{"formula": "bare (111) face of copper", "case": "reaction RuO4 → RuO3* + O* at a full inhibitor layer of octylphosphonic acid (bound by OctPO3H2 → PC8H18O3* + ½ H2; 5.4 per nm²), lateral cell area 1.48 nm², under 10 Pa of gas", "xc": "transition-state theory on r2SCAN+rVV10", "remark": "not checked against measurements; a higher saddle may lie on the way; the inhibitors move aside, over an unknown barrier; the product can fall back, so it assumes a further step that takes 1 s; with estimated vibrations", "log10 of the net rate per site in s⁻¹, ignoring competing reactions (150 °C)": -10.9, "log10 of the net rate per site in s⁻¹, ignoring competing reactions (250 °C)": -11.2, "log10 of the net rate per site in s⁻¹, ignoring competing reactions (350 °C)": -11.3}
{"formula": "amorphous HfO2 with 6.7 OH per nm²", "case": "reaction LaCp3 → La(C5H5)2* + C5H5* (LaCp3 = tris(cyclopentadienyl)lanthanum), 1.19 nm² cell, gas at 10 Pa", "xc": "transition-state theory on r2SCAN+rVV10", "remark": "this method missed its lab check on sticking probabilities; one patch of a glass that a learned potential made; the product can fall back, so it assumes a further step that takes 1 s; with estimated vibrations", "log10 of the net rate per site in s⁻¹, ignoring competing reactions (150 °C)": -2.5, "log10 of the net rate per site in s⁻¹, ignoring competing reactions (250 °C)": -2.4, "log10 of the net rate per site in s⁻¹, ignoring competing reactions (350 °C)": -4.2, "log10 of the net rate per site in s⁻¹, ignoring competing reactions (450 °C)": -5.7}
{"formula": "α-cristobalite SiO2(101) with 4.9 Si-H per nm²", "case": "reaction Si-H* + RuCp2 → Si-Ru(C5H5)* + CpH (RuCp2 = bis(cyclopentadienyl)ruthenium), 1.63 nm² cell, gas at 10 Pa", "xc": "transition-state theory on HSE06-D3(BJ)//r2SCAN+rVV10", "remark": "r2SCAN+rVV10 missed its lab check on sticking probabilities", "log10 of the net rate per site in s⁻¹, ignoring competing reactions (150 °C)": -23.7, "log10 of the net rate per site in s⁻¹, ignoring competing reactions (250 °C)": -18.3, "log10 of the net rate per site in s⁻¹, ignoring competing reactions (350 °C)": -14.9, "log10 of the net rate per site in s⁻¹, ignoring competing reactions (450 °C)": -12.5}
{"formula": "bare W(110)", "case": "reaction MoO2(acac)2 → MoO(acac)2* + O* (MoO2(acac)2 = bis(acetylacetonato)dioxomolybdenum) at a full inhibitor layer of acetic acid (bound by AcOH → C2H3O2* + ½ H2; 7.4 per nm²), 1.48 nm² cell, gas at 10 Pa", "xc": "transition-state theory on optB88-vdW//r2SCAN+rVV10", "remark": "not checked against measurements; from a constrained structure, not a true saddle; the final products' energy is unknown; the inhibitors move aside, over an unknown barrier; with estimated vibrations", "log10 of the net rate per site in s⁻¹, ignoring competing reactions (150 °C)": -49.8, "log10 of the net rate per site in s⁻¹, ignoring competing reactions (250 °C)": -41.4, "log10 of the net rate per site in s⁻¹, ignoring competing reactions (350 °C)": -35.6}
{"formula": "TiN(100) (clean surface)", "case": "reaction C12H28NSi* → CH3* + C11H25NSi* at a full inhibitor layer of (dimethylamino)dimethyl(octyl)silane (bound by SiMe2(nOct)(NMe2) → SiC12H28N* + ½ H2; 1.1 per nm²), A = 1.78 nm² per cell", "xc": "transition-state theory on r2SCAN+rVV10", "remark": "this method missed its lab check on layers' densities and losses; a higher saddle may lie on the way; faster ways of decomposing weren't searched; the product can fall back, so it assumes a further step that takes 1 s; the products may lie far above their lowest places; the saddle may be that of another motion; with estimated vibrations", "log10 of the net rate per site in s⁻¹, ignoring competing reactions (150 °C)": -21.8, "log10 of the net rate per site in s⁻¹, ignoring competing reactions (250 °C)": -17.7, "log10 of the net rate per site in s⁻¹, ignoring competing reactions (350 °C)": -14.9, "log10 of the net rate per site in s⁻¹, ignoring competing reactions (450 °C)": -12.9}
{"formula": "amorphous MoO₃ with an OH density of 4.1 nm⁻², as a model of native Mo oxide", "case": "reaction [C2H5O]* + HfCl4 → Cl* + [C2H5O]HfCl3 at a full inhibitor layer of ethanol (bound by EtOH + OH* → C2H5O* + H2O; 3.4 per nm²), less one molecule per cell,, lateral cell area 1.46 nm², under 10 Pa of gas", "xc": "transition-state theory on rev-vdW-DF2//r2SCAN+rVV10", "remark": "not checked against measurements; in the adsorbed product the ligand only bridges to the surface; no saddle was found; one patch of a glass that a learned potential made; other bonds change too; the product can fall back, so it assumes a further step that takes 1 s; the products lie above the transition state; with estimated vibrations", "log10 of the net rate per site in s⁻¹, ignoring competing reactions (150 °C)": 2.2, "log10 of the net rate per site in s⁻¹, ignoring competing reactions (250 °C)": 4.0, "log10 of the net rate per site in s⁻¹, ignoring competing reactions (350 °C)": 4.0}
{"formula": "bare (0001) face of ruthenium", "case": "reaction C4H11OSi* → CH2* + C3H9OSi* at a full inhibitor layer of methoxytrimethylsilane (bound by SiMe3(OMe) → SiC4H11O* + ½ H2; 2.5 per nm²), A = 1.57 nm² per cell", "xc": "transition-state theory on rev-vdW-DF2//r2SCAN+rVV10", "remark": "r2SCAN+rVV10 missed its lab check on layers' densities and losses; an unconfirmed saddle; faster ways of decomposing weren't searched; some of the layer's molecules broke further as it was packed; the product can fall back, so it assumes a further step that takes 1 s; the products may lie far above their lowest places; with estimated vibrations", "log10 of the net rate per site in s⁻¹, ignoring competing reactions (150 °C)": 6.9, "log10 of the net rate per site in s⁻¹, ignoring competing reactions (250 °C)": 5.6, "log10 of the net rate per site in s⁻¹, ignoring competing reactions (350 °C)": 4.7, "log10 of the net rate per site in s⁻¹, ignoring competing reactions (450 °C)": 4.0}
{"formula": "bare Mo(110)", "case": "reaction WCl5 → WCl4* + Cl*, 1.12 nm² cell, gas at 10 Pa", "xc": "transition-state theory on optB88-vdW//r2SCAN+rVV10", "remark": "r2SCAN+rVV10 missed its lab check on sticking probabilities; a lower path may exist; a structure isn't fully relaxed; with estimated vibrations", "log10 of the net rate per site in s⁻¹, ignoring competing reactions (150 °C)": 4.1, "log10 of the net rate per site in s⁻¹, ignoring competing reactions (250 °C)": 4.1, "log10 of the net rate per site in s⁻¹, ignoring competing reactions (350 °C)": 4.0, "log10 of the net rate per site in s⁻¹, ignoring competing reactions (450 °C)": 4.0}
{"formula": "amorphous Si₃N₄ film surface with NH₂ and NH site densities of 4.3 and 4.3 nm⁻², respectively", "case": "reaction N-H* + Ru(tmm)(CO)3 → N-Ru(CO)3(tmm·H)* (Ru(tmm)(CO)3 = tricarbonyl(trimethylenemethane)ruthenium) at a full inhibitor layer of pinacolborane (bound by HBpin + H* → BC6H12O2* + H2; 1.7 per nm²), less one molecule per cell,, lateral cell area 1.16 nm², under 10 Pa of gas", "xc": "transition-state theory on ωB97M-V//r2SCAN+rVV10", "remark": "not checked against measurements; its edge-sharing tetrahedra may be unusually reactive; one patch of a glass that a learned potential made; the product can fall back, so it assumes a further step that takes 1 s; the slab has a lower form; with estimated vibrations", "log10 of the net rate per site in s⁻¹, ignoring competing reactions (150 °C)": -10.9, "log10 of the net rate per site in s⁻¹, ignoring competing reactions (250 °C)": -11.4, "log10 of the net rate per site in s⁻¹, ignoring competing reactions (350 °C)": -11.8}
{"formula": "amorphous Al₂O₃ with 7.2 OH per nm² after the reaction O-H* + CoCp2 → O-Co(C₅H₅)* + CpH", "case": "reaction Co(C5H5)* + H2 → CoH(C5H5)* + H* (with that H on an atom that held the fragment), lateral cell area 1.11 nm², under 10 Pa of gas", "xc": "transition-state theory on HSE06-D3(BJ)//r2SCAN+rVV10", "remark": "not checked against measurements; includes a rearrangement of the surface; its electronic state is in doubt; one patch of a glass that a learned potential made; the precursor's own reaction is doubtful; the product can fall back, so it assumes a further step that takes 1 s; the product is barely a minimum; the reference surface isn't in its lowest form; the slab has a lower form; with estimated vibrations", "log10 of the net rate per site in s⁻¹, ignoring competing reactions (150 °C)": -16.4, "log10 of the net rate per site in s⁻¹, ignoring competing reactions (250 °C)": -15.6, "log10 of the net rate per site in s⁻¹, ignoring competing reactions (350 °C)": -15.1, "log10 of the net rate per site in s⁻¹, ignoring competing reactions (450 °C)": -14.7}